Simulation summary

SSeSn (P-3m1, No. 164), (0001) biaxial strain, ε = +1.5% by r2SCAN+rVV10 → m_e* 0.33 m_e
Au8O3S (P-42m, No. 111), (001) biaxial strain, ε = +0.8% by PBEsol → m_e* 0.61 m_e
BrClCs2I4Sn (I4mm, No. 107) by MS2 → m_e* 0.36 m_e
O4SiTi (P2, No. 3) by LDA+U (remark: doubtful) → m_e* 1.76 m_e
Cl6Cs3Sc (Fm-3m, No. 225) by SCAN (remark: doubtful) → m_e* 2.09 m_e
Au3Sb4Y3 (I-43d, No. 220) by r2SCAN → m_e* 0.27 m_e
P4Sr3 (Fdd2, No. 43) by r2SCAN → m_e* 0.75 m_e
O5TaV (P21/m, No. 11), (010) biaxial strain, ε = -3% by r2SCAN (remark: doubtful) → m_e* 3.68 m_e
perovskite CdO3Sn, +2.25% strain along [010], no Poisson relaxation by r2SCAN → m_e* 0.18 m_e
AlO3Sc (I4/mcm, No. 140) by r2SCAN → m_e* 1.19 m_e
HfPtSe4 (P21/m) by LDA (remark: doubtful) → m_e* 0.46 m_e
Na3O4V (I-42m, No. 121) by PBEsol → m_e* 2.15 m_e
MoSeTe (P-6m2) by LDA → m_e* 0.46 m_e
CdZnSSe (Pmm2), -1.6% biaxial strain in the (001) plane by GLLB-SC → m_e* 0.14 m_e
Cs2SiCl2F4 (I4/mmm), +1% biaxial strain in the (110) plane, other dimensions held by PBEsol → m_e* 0.50 m_e
In4Te2SeS (Cm) by vdW-DF (remark: doubtful: the gap is so narrow that the bands may be inverted) → m_e* 0.20 m_e
O4SiSn (P21, No. 4) by PBE → m_e* 0.67 m_e
BaC2Cl2N2S2Sn (Pm, No. 6), (001) biaxial strain, ε = -0.8% by PBE → m_e* 0.87 m_e
GaIn3Se2Te2 (P3m1, No. 156) by r2SCAN+rVV10 → m_e* 0.09 m_e
C6Si5Sn (P3m1, No. 156), (0001) biaxial strain, ε = +1.2% by PBE → m_e* 0.42 m_e
AlCdInO4 (R3m, No. 160) by revPBE+D3(BJ) → m_e* 0.22 m_e
cotunnite-type CaH2 (Pnma, No. 62) by PBE (remark: doubtful: the result may have an error that comes from the set-up or the analysis) → m_e* 0.77 m_e
Ag2Br4Pd (P4/mmm, No. 123) by PBE → m_e* 0.63 m_e
AlB3N4 (Pmm2, No. 25) by PBE+D3(BJ) → m_e* 0.86 m_e
Bi2Ge2Te5 (Cm, No. 8) by GLLB-SC → m_e* 0.12 m_e
KLiO6Ta2 (R3, No. 146), (0001) biaxial strain, ε = -1.2% by PBE → m_e* 0.78 m_e
In3Ga2AlP6 (Cm), on the lattice of In3Ga2AlAs6 by PBE (remark: doubtful: the gap is so narrow that the bands may be inverted) → m_e* 0.03 m_e
Hf2KLaO6 (P4/mmm, No. 123) by PBEsol+D3(BJ)-ATM → m_e* 0.58 m_e
RbInZr2O6 (I-42m) by PBE → m_e* 0.45 m_e
MgCdZn2O4 (Amm2), -0.8% uniaxial strain along [010] by PBEsol (remark: doubtful: differences from other cells or methods may come from unequal k-meshes, smearings or other settings) → m_e* 0.17 m_e
HfO6Pb2Ti (P4/mmm, No. 123) by revPBE → m_e* 0.79 m_e
SrBaHfTiO6 (P4/mmm) by r2SCAN → m_e* 0.71 m_e